First-principles data

| Crystal | Space group | Case | Functional | Remark | Result |
|---|---|---|---|---|---|
| ordered In0.5Ga0.5Te | - | ultrathin sheet, 180°-twisted bilayer with Te in the hollow position | PBE+D3(BJ) | - | theoretical Eg 0.77 eV |
| trigonal ordered MoS1.5Se0.5 | P3m1, trigonal | - | GLLB-SC | doubtful | effective mass of electrons 0.59 m_0 |
| MnNi3Al2Zn2 | P4/mmm | 4 + 4 superlattice | MACE-MPA-0 (machine-learned potential) | - | Voigt–Reuss–Hill shear modulus 43.87 GPa; Hill Young's modulus EH 118.1 GPa; elastic modulus C11 177.0 GPa; elastic modulus C12 104.4 GPa; elastic modulus C13 125.9 GPa; elastic modulus C33 123.4 GPa |
| CuAu-ordered In0.5Ga0.5Sb | - | - | PBE | - | average volume per atom 33.2 Å³/atom |
| FeCoB2 | Pmn21 | - | TPSS | - | magnetization M 0.29 μB per atom |
| tungsten diselenide | - | ultrathin sheet, 180°-twisted bilayer with Se in the hollow position | PBE+D3(BJ) | - | electron affinity 3.60 eV |
| monoclinic ZrWSn2S8 | C2/m, monoclinic | - | MS2 | doubtful: it includes the strain energy of another functional's geometry | formation energy per atom -0.73 eV per atom |
| orthorhombic MoNiCuAl | Pmmm, orthorhombic | - | PBEsol | - | formation energy per atom -0.05 eV per atom |